PBEsol run on cluster of 6 Au atoms on the clean Ti termination of TiN(111), most stable cluster geometry obtained, surface reaction not included (remark: the same calculation in r2SCAN+rVV10 missed its lab check; a larger cell may hold a lower, longer shape; the program warned about an electronic state; the slab's magnetism may be an artefact) finished: E_b = [n E_adatom/slab − E_cluster/slab − (n − 1) E_slab]/n = 0.10 eV
r²SCAN+rVV10 run on clean ruthenium (0001) surface, tricarbonyl(trimethylenemethane)ruthenium adsorbed on a full inhibitor layer of (dimethylamino)trimethylsilane (bound by SiMe3(NMe2) → SiC5H14N* + ½ H2; 1.9 per nm²), less one molecule per cell,, 1.57 nm² supercell (remark: not checked against measurements) finished: molecular adsorption energy (negative if bound) = -3.90 eV
r²SCAN run on molybdenum disilicide (MoSi2) [No. 139], freestanding 1.95-nm-thick (001)-oriented thin film, 15 atomic planes, Si termination top and bottom, bulk-truncated d_12(Si–Mo) = 1.29 Å, 300 K, I ∥ [010] (remark: not checked against measurements) finished: width-normalized ballistic conductance = 4.91 G₀/nm, ballistic conductance per unit cross-sectional area = 0.195 ×10¹⁵ S/m², (G_bal/A)/(G_bal/A)_bulk = 1.80, conductivity ratio σ/σ_bulk assuming equal, constant relaxation times = 1.64
transition-state theory on rev-vdW-DF2//r²SCAN+rVV10 run on (110)-oriented CuCl surface, ligand transfer Cl* + Hacac → acac* + HCl, which hands acac to a top Cu atom (originally bonded to 3 Cl), 1.60 nm² surface cell (remark: r2SCAN+rVV10 missed its lab check on barriers; a lower path may exist; the products lie above the transition state; the whole slab distorted, so it may not be the real surface) finished: log10 of the rate coefficient in s⁻¹ for crossing the activation barrier from the adsorbed state, 150 °C = -1.5, log10 of the rate coefficient in s⁻¹ for crossing the activation barrier from the adsorbed state, 250 °C = 1.6, log10 of the rate coefficient in s⁻¹ for crossing the activation barrier from the adsorbed state, 350 °C = 3.6
ωB97X-D3(BJ) run on gaseous Ru(acac)(cod)⁻, singlet, anion of: (acetylacetonato)(1,5-cyclooctadiene)ruthenium finished: ZPVE = 8.025 eV
r²SCAN+rVV10 run on adsorbate-free Mo(110), reaction SiMe3* → SiMe2* + Me* (further dissociation; following SiMe3(NMe2) → SiMe3* + NMe2*; the grafted Si is bonded to three Mo of the surface), 1.12 nm² surface cell finished: d(Si–C) at the TS (bond cleaved) = 2.30 Å, lower bound on ν‡ (imaginary mode, absolute value) = 239 cm^-1
HSE06 on r²SCAN geometries run on a-In–Ga–Zn–O with cation ratio In:Ga:Zn = 1:4:1, In atom (neighbours O at 2.11, 2.12 and 2.16 Å; nearest metal Ga at 3.35 Å; 1.6 Å from the defect) with the most spin in its sphere at an O vacancy (charge +1; the missing O was bonded to 1 In and 2 Ga; nearest metals In at 1.6 Å, Ga at 2.6 Å, Ga at 3.1 Å, Zn at 3.3 Å and Ga at 3.4 Å) (remark: a learned potential made the glass; this form is never the stable one in HSE06) finished: s-orbital spin population in the atom's PAW sphere = 0.248 electrons, p spin population ρ_p inside the atom's PAW sphere = 0.089 electrons, n_d↑ − n_d↓ in the atom's PAW sphere = 0.001 electrons
HSE06-D3(BJ)//r²SCAN+rVV10 run on amorphous InGaZnO4 with a surface OH density of 6.9 nm⁻², reaction O-GaCl2* + H2O → O-GaCl(OH)* + HCl (co-reactant's ligand exchange; following O-H* + GaCl3 → O-GaCl2* + HCl; the grafted Ga is bonded to one O and one OH of the surface), 1.16 nm² supercell (remark: not checked against measurements; one patch of a glass that a learned potential made) finished: reactant adsorption energy (negative if bound) = -0.84 eV, E(separated products) − E(separated reactants) = 0.78 eV, overall reaction energy at the most favourable site found (isolated reactants → isolated products) = 0.61 eV, net energy change for adsorption plus surface reaction, starting from separated reactants and excluding product desorption = 0.31 eV, volatile by-product desorption energy = 0.47 eV
HSE06 run on V_O in amorphous Ga-Zn-O (Ga:Zn = 1:2 at. ratio), averaged over 9 sites whose O site has 1 Ga and 3 Zn neighbours (remark: a learned potential made the glass; probably too shallow; leaves out levels buried in the valence band) finished: ε_def − E_CBM (occupied Kohn-Sham level), q = 0 = -1.70 eV
CCSD(T)//ωB97X-D3(BJ) run on gaseous BH(NMe2), name: (dimethylamido)hydridoboron (remark: not checked against measurements; the ion is at best metastable) finished: adiabatic EA = -0.04 eV, vertical detachment energy (VDE) of the anion = 0.17 eV
HSE06 on r²SCAN+rVV10 geometries run on (010)-oriented 180° domain boundary in polar orthorhombic ZrO2, space group Pca2_1, Pbca-like wall (tetragonal pattern reversed, polar layers in register), -2% biaxial strain across the polar axis (remark: not checked against measurements) finished: domain-wall energy = -42.1 mJ/m², barrier for the whole domain wall to move one step, with oxygen crossing the cation plane = 196.2 mJ/m²
r²SCAN-D4/SMD//B3LYP-D4 run on splitting of the Si–Si linkage in Si(SiH3)2(OH)-SiH3 (a molecular model of silicon) by the combined action of two HF in water, microsolvated by 3 additional H2O, c(preassociated etchant) = 1 mol/L, associative path (remark: this method missed its lab check) finished: G_rel of the reactant complex (RC) at 25 °C, with the infinitely separated reactants set to zero = 24.7 kJ mol⁻¹, free energy of TS1 with respect to the isolated reactants at 25 °C (Si–F formation with 3 H transfers) = 63.6 kJ mol⁻¹, Gibbs energy change from the separated reactants to the first intermediate (adduct) at 25 °C = 58.0 kJ mol⁻¹, ΔG_TS2 (Si-Si breaking, T = 25 °C, relative to the free reactants) = 104.6 kJ mol⁻¹, Gibbs energy of the 2nd intermediate with respect to the infinitely separated reactants at 25 °C (bond ruptured, new group attached to the centre) = 86.1 kJ mol⁻¹, relative Gibbs energy of the post-reaction complex (25 °C, separated reactants as zero) = -73.8 kJ mol⁻¹
r²SCAN run on a-In–Ga–Zn–O with cation ratio In:Ga:Zn = 5:1:6, O atom (bonded to 1 Ga and 3 Zn; 2.75 Å from the defect) at an O vacancy holding one H (charge +1; as H on metal; the missing O was bonded to 1 In, 1 Ga and 1 Zn; nearest metals Ga at 1.8 Å, Zn at 2.0 Å, In at 2.5 Å, Zn at 3.3 Å and In at 3.8 Å) (remark: such values missed their lab check; a learned potential made the glass) finished: ¹⁷O quadrupole coupling constant (C_Q) = -3.38 MHz, quadrupolar asymmetry parameter η_Q = 0.42
ωB97M-V//r²SCAN+rVV10 run on CF2/m-HfO2(-111) (clean surface), coverage 0.76 per nm², reacted: split into CF (on Hf and O) and F (on Hf), 1 C-F bond opened (remark: not checked against measurements; other products may be lower) finished: E_ads for reactive adsorption from the gas phase (negative if exothermic) = -3.25 eV
PBEsol run on GaN [P63mc], ordered alloy with Al on 1 of 4 Ga sites, wurtzite structure, neutral Ga3AlN4 cell of symmetry P3m1, Al fills whole (0001) planes, in shear on (10-10) along [-12-10], other stresses relaxed finished: true shear stress τ at γ = 21% = 17.8 GPa, true shear stress τ at γ = 24.5% = 18.7 GPa, true shear stress τ at γ = 26.3% = 18.8 GPa, true shear stress τ at γ = 28% = 18.7 GPa, true shear stress τ at γ = 29.8% = 18.3 GPa, true shear stress τ at γ = 31.5% = 17.5 GPa
r²SCAN + transition-state theory with r²SCAN vibrations run on the Os adatom on Al-terminated CsCl-type OsAl(111), ideal cut, lowest-energy termination (remark: this method missed its lab check on pure metals' adatoms; uses lower magnetic states in which it wasn't relaxed; this ideal face wouldn't be stable in equilibrium) finished: log10 of the single-defect diffusivity in cm² s⁻¹ at 300 °C = -16.4
ωB97M-V/SMD//B3LYP-D4 run on reaction of aqueous OH⁻ with Si(SiH3)3-Br (a cluster model of Si after halogen etching) that breaks the Si-Br bond, explicit solvation by 3 extra waters, 1 molar etchant, direct channel, not via an adduct (remark: this method missed its lab check; rough, as its top isn't a saddle) finished: Gibbs free energy barrier at 25 °C (largest rise from the reactants or any preceding minimum) = 38.5 kJ mol⁻¹, log10 of the reaction rate per bond in 1/s from the Eyring equation at 25 °C with 1 M etchant = 6.0
ωB97M-V//ωB97X-D3(BJ) run on the gas-phase dissociation CF3Cl⁻ (much stretched) → CF2Cl + F⁻ (remark: not checked against measurements) finished: dissociation energy (T = 0 K) = 2.31 eV
harmonic transition-state theory on RPBE//rev-vdW-DF2 run on the reaction SiCl* + H* → HCl* + Si* on Si-terminated Mo3Si(110) (remark: only an estimate, as no saddle converged) finished: log10(k_f/s⁻¹) at 200 °C, per site at unit coverages = 0.9, log10(k_f/s⁻¹) at 300 °C, per site at unit coverages = 3.2, log10(k_f/s⁻¹) at 400 °C, per site at unit coverages = 4.8, log10 of the site-normalized backward rate constant in s⁻¹ at unit coverages, 300 °C = 9.3
CCSD(T)//ωB97X-D3(BJ) run on gas-phase dissociative ionization e⁻ + Te(SiMe3)F → TeF⁺ + SiMe3 + 2 e⁻ (remark: not checked against measurements) finished: minimum energy thermochemically required for the reaction at 0 K = 11.93 eV
HISS run on substitutional chlorine impurity (Cl_O) in an amorphous oxide of In and Zn in the atomic ratio 1:1, oxygen position formerly bound to one zinc (1.93 Å) and three indium atoms (2.11, 2.13, 2.62 Å) (remark: a learned potential made the glass; not checked against measurements; one site in one model; includes a lasting rearrangement of the glass; in a larger cell the conduction band may take its electrons) finished: (+/−) charge transition level below the CBM = -0.99 eV
r²SCAN+rVV10//rev-vdW-DF2 run on SiF3N(CH3)2 adsorbed on Si-terminated PtSi(011) (axes b < a < c) (remark: the same calculation in rev-vdW-DF2 missed its lab check) finished: chemisorption or physisorption energy (negative if bound) = -1.09 eV, E_f vs. CH4(g), NH3(g), SiH4(g), HF(g) and H2(g) = -3.74 eV
r²SCAN + Boltzmann transport with a constant mean free path run on NiH [Fm-3m], r2SCAN structure (remark: this method missed its lab check) finished: Hall carrier concentration n_H at 295 K (from the magnitude of the mean R_H) = 26.8 ×10²² cm⁻³, Hall mobility per nm of mean free path at 295 K = 0.336 cm²/Vs
r²SCAN-D4//ωB97X-D3(BJ) run on gas-phase dissociation GeH3(NMe2) → GeH3 + NMe2 (remark: not checked against measurements) finished: BDE at 0 K = 2.72 eV
rev-vdW-DF2 run on Cu(iPr-amd) adsorbed on Al-terminated θ-CuAl2(001) precovered with 21.9 Cu per nm², 1.83 nm² cell, iPr-amd: N,N'-diisopropylacetamidinate (remark: the surface itself rearranges; the layer rearranges into a lower form than its reference; the layer is metastable) finished: Bader charge on the adsorbate (net) = -0.25 e, ΔWF on adsorption = -0.71 eV, maximum harmonic vibrational wavenumber of the adsorbate = 3087 cm^-1
r²SCAN+rVV10 run on wurtzite-structure AlN containing 16.7 at.% indium and 16.7 at.% gadolinium relative to total cations, zero stress, one Al32In8Gd8N48 special quasirandom structure (SQS), single-domain (remark: not checked against measurements) finished: C11 = 281 GPa, C12 = 130 GPa, C13 = 112 GPa, C33 = 282 GPa, C44 = 78 GPa
CCSD(T)//ωB97X-D3(BJ) run on the gas-phase dissociative electron attachment e⁻ + SnH(OMe) → SnH + OCH3⁻ (remark: not checked against measurements) finished: minimum energy thermochemically required for the reaction at 0 K = 1.80 eV
PBEsol on rescaled r²SCAN geometries run on palladium silicide (Pd2Si) [No. 189], unsupported nanowire of diameter 0.45 nm with its axis along [0001], made, 4-atom Pd2Si2 repeat unit (remark: this method missed its lab check on elements' work functions; partly reconstructed from the ideal cut; counted from a Fermi level inside its gap) finished: WF = 4.09 eV
rev-vdW-DF2 run on SiCl2I on the Si-terminated (111) surface of C54-phase TiSi2 finished: Bader charge on the adsorbate (net) = -0.49 e, adsorbate-induced work function change, one adsorbate per 1.36 nm² = 0.49 eV, maximum harmonic vibrational wavenumber of the adsorbate = 465 cm^-1
ωB97M-V/SMD//B3LYP-D4 run on acid hydrolysis of the Si–Br bond in SiH(SiH3)2–Br (a cluster model of halogen-etched silicon) by H3O⁺ in aqueous solution, extra explicit waters: 3, etchant: 1 M, mechanism: associative (remark: this method missed its lab check; no saddle was found, so a constrained structure stands in for it; probably too high, as the hydronium must stay beside the bond) finished: ΔE_elec of TS1 (Si-O formation) vs. separated reactants = -6.0 kJ mol⁻¹
HSE06 (relaxed in HSE06) run on amorphous indium zinc oxide (In:Zn = 5:1 in atomic ratio) with interstitial hydrogen, structure 4, 174 atoms per cell (remark: a learned potential made the glass; not checked against measurements; the RPA puts such levels lower in energy) finished: E_c − E(+1/-1) between the ground-state sites of the two charge states (q = -1: hydride only) = -1.31 eV
DD-RSH-CAM run on rhombohedral barium titanate [No. 160], F interstitial (remark: a lower state may be missing; this method missed its lab check) finished: (+/−) charge transition level above the VBM = 3.48 eV, (+/−) charge transition level below the CBM = 1.82 eV